Calculated properties

r2SCAN meta-GGA predicts that the 119Sn Mössbauer spectrum of MgIn15Sn4 (P4/mmm) has a ⟨δ⟩ relative to CaSnO₃ or SnO₂ of 2.82 mm/s. r2SCAN meta-GGA gives the 119Sn Mössbauer spectrum of Cs₃ZnSn₄ (Pmmn) a ⟨δ⟩ relative to CaSnO₃ or SnO₂ of 2.32 mm/s. r2SCAN meta-GGA gives the 119Sn Mössbauer spectrum of Ca2Rh4InSn3 (P-4m2) a ⟨δ⟩ relative to CaSnO₃ or SnO₂ of 1.69 mm/s. r²SCAN+rVV10 predicts that the 119Sn Mössbauer spectrum of Sn4TeSe3 (Pm) has a ⟨δ⟩ relative to CaSnO₃ or SnO₂ of 3.27 mm/s. r2SCAN meta-GGA gives the 119Sn Mössbauer spectrum of Ba₂MgAu₄Sn₃ (P-4m2) a ⟨δ⟩ relative to CaSnO₃ or SnO₂ of 1.92 mm/s. r2SCAN meta-GGA predicts that the 119Sn Mössbauer spectrum of Sc₂IrPd₃Sn₄ (P-4m2) has a ⟨δ⟩ relative to CaSnO₃ or SnO₂ of 1.65 mm/s. r2SCAN meta-GGA predicts that the 119Sn Mössbauer spectrum of Zr₂NiPdSn₂ (Pm) has a ⟨δ⟩ relative to CaSnO₃ or SnO₂ of 1.53 mm/s. r2SCAN meta-GGA predicts that the 119Sn Mössbauer spectrum of Ba3Ag2Sn4 (C2/m) has a ⟨δ⟩ relative to CaSnO₃ or SnO₂ of 1.98 mm/s. r2SCAN meta-GGA predicts that the 119Sn Mössbauer spectrum of Ca2Pd4Sn3 (Cmce) has a ⟨δ⟩ relative to CaSnO₃ or SnO₂ of 1.79 mm/s. r2SCAN meta-GGA gives the 119Sn Mössbauer spectrum of Co2Sn3Te3 (R-3) a ⟨δ⟩ relative to CaSnO₃ or SnO₂ of 2.36 mm/s. r2SCAN meta-GGA predicts that the 119Sn Mössbauer spectrum of Nb12Sn3Sb (Pmmm) has a ⟨δ⟩ relative to CaSnO₃ or SnO₂ of 1.39 mm/s. r2SCAN meta-GGA gives the 119Sn Mössbauer spectrum of Sn21O6(OH)14Cl16 (R32) a ⟨δ⟩ relative to CaSnO₃ or SnO₂ of 3.36 mm/s.